Calculated properties

| Compound | Symmetry | System | Theory | Remark | Formation energy [eV per atom] | experiment |
|---|---|---|---|---|---|---|
| FeB-type titanium monosilicide | Pnma | - | PET-OMat-S (machine-learned potential) | - | -0.77 | formation enthalpy = -159 kJ/mol, or -0.824 eV/atom |
| Ti2AlSb | Pmmm | - | GGA-PBEsol | doubtful: it includes the strain energy of another functional's geometry | -0.34 | - |
| Ag1 Au1 Cu2 Sn2 | P4/mmm | 2/2 superlattice | GGA-PBEsol | - | -0.06 | - |
| AgCuNiIn | P4/mmm | 2 + 2 superlattice | r2SCAN meta-GGA | - | 0.04 | - |
| lanthanum digermanide (LaGe$_2$) | P6/mmm | - | DFT-LDA | - | -0.70 | - |
| Ru1 Si2 | Fm$\bar{3}$m | - | r2SCAN meta-GGA | doubtful: it includes the strain energy of another functional's geometry | -0.22 | Ru1 Si2 (phase not stated): formation enthalpy = -0.231 eV/atom (298 K) |
| ordered LaAl$_{0.5}$Ga$_{0.5}$O$_3$ | P4/mmm | 1/1 superlattice | SevenNet-l3i5 (machine-learned potential) | - | -2.96 | - |
| ZnCdO2 | P-4m2 | - | SevenNet-0 (machine-learned potential) | - | -1.23 | - |
| ordered Hf$_{0.5}$Zr$_{0.5}$N | P$\bar{6}$m2 | - | GGA-PBEsol | doubtful: it includes the strain energy of another functional's geometry | -1.93 | - |
| C1 N1 Nb1 Ta1 | Pm | - | MACE-MPA-0 (machine-learned potential) | - | -0.65 | - |
| molybdenum disulphide (MoS$_2$) | - | sheet | PET-OMat-S+D3(BJ) (machine-learned potential) | - | -0.93 | - |
| lead hafnate (PbHfO$_3$) | P4mm | - | WC | doubtful: it includes the strain energy of another functional's geometry | -2.76 | - |
| Co2PdPtNi4 | P2/m | 2 + 2 superlattice | PET-OMat-S (machine-learned potential) | - | 0.02 | - |
| WMoSe4 | P-6m2 | - | GGA-PBE | doubtful: it includes the strain energy of another functional's geometry | -0.58 | - |
| HfTiTa2N4 | P2/m | - | GGA-PBE | - | -1.45 | - |
| Nb1 S1 Se1 | R3m | - | PBE+D3(BJ) | - | -1.01 | - |
| ordered Ba$_{0.5}$Sr$_{0.5}$F$_2$ | P4/mmm | 1/1 superlattice | GGA-PBE | - | -3.87 | - |
| Al1 As3 In2 | P3m1 | - | PET-OMat-S (machine-learned potential) | - | -0.29 | - |
| B2 Fe1 Ni1 | Pmc2$_1$ | - | GGA-PBEsol | - | -0.41 | - |
| Sb2 Se2 Te1 | - | sheet | PBE+D3(BJ) | - | -0.15 | - |
| Al2 In4 N1 P1 Sb4 | P$\bar{4}$m2 | 2/2 superlattice | PET-MAD-S 1.6 (machine-learned potential) | - | -0.10 | - |
| Co1 P1 Zr2 | P2$_1$/m | - | GGA-PBEsol | doubtful: it includes the strain energy of another functional's geometry | -1.03 | - |
| HfZrV2Re2 | Pmma | 2 + 2 superlattice | PET-OMAD-S (machine-learned potential) | - | -0.33 | - |
| LiBiTe2 | I41/amd | - | GGA-PBEsol | - | -0.48 | - |
| ordered WSe$_{0.25}$Te$_{1.75}$ | Pm | - | GGA-PBE | doubtful: it includes the strain energy of another functional's geometry | -0.13 | - |
| Ti2Ta2Si3Ge | Pm | - | GGA-PBE | - | -0.35 | - |
| ordered Ta$_{0.5}$Nb$_{0.5}$Re | C2/m | - | r2SCAN meta-GGA | - | -0.23 | - |
| Cu6GaSn | P-3m1 | 2 + 2 superlattice | GGA-PBE | - | -0.04 | - |
| CeLaTa2S2 | P4mm | - | DFT-LDA | - | -0.83 | - |
| Cd2Hg2SeSTe2 | Pmm2 | 1 + 1 superlattice | GGA-PBE | doubtful: it includes the strain energy of another functional's geometry | -0.34 | - |
| Al2 In1 N2 Sb1 | Imm2 | - | MACE-MPA-0 (machine-learned potential) | - | -0.58 | - |
| WMo3 | P4/mmm | - | optB88-vdW | - | 0.00 | - |